DFT results

HSE06 predicts that the (11-20) surface of HfZr2NbN4 (space group R3m) (6.4 Å film) has a density of states within about 0.2 eV of the Fermi energy of 0.357 states/eV per atom.
HSE12s gives a (010) slab of Sc-Pd-Au compound ScPdAu₄ (space group C2/m, no. 12) (8.6 Å thick) a density of states within about 0.2 eV of the Fermi energy of 0.423 states/eV per atom.
PBEsol gives a (112̄0) slab of Sc-Ir-Cu-In compound Sc₄IrCu₂In (space group R3̄m, no. 166) (7.0 Å thick) a density of states within about 0.2 eV of the Fermi energy of 0.882 states/eV per atom.
HSE06 gives the (010) surface of Sr2CaGa2Ge2 (space group Immm) (6.9 Å film) (remark: doubtful) a density of states within about 0.2 eV of the Fermi energy of 0.482 states/eV per atom.
r2SCAN gives a (001) film of scandium niobium germanide (ScNbGe) (thickness: approx. 7 Å, indexing: ordered cell, substitution: Sb for outermost Sc) (remark: doubtful) a density of states within about 0.2 eV of the Fermi energy of 0.413 states/eV per atom.
PBEsol predicts that Y₃ScC₂Se₂ (space group P3m1, no. 156) has a density of states within about 0.2 eV of the Fermi energy of 0.079 states/eV per atom, a Voigt–Reuss–Hill shear modulus of 72.82 GPa, a polycrystalline Young's modulus (Hill) of 178.6 GPa, an elastic stiffness coefficient c11 of 196.1 GPa, an elastic stiffness coefficient c12 of 64.72 GPa and an elastic stiffness coefficient c13 of 59.22 GPa.
PBEsol predicts that the (10-10) surface of Mg2LaAu4Zn (space group R-3m) (6.5 Å film) has a density of states within about 0.2 eV of the Fermi energy of 0.413 states/eV per atom.
HSE06 predicts that Ti3Ru2Cu (space group P4/mmm) has a density of states within about 0.2 eV of the Fermi energy of 0.525 states/eV per atom.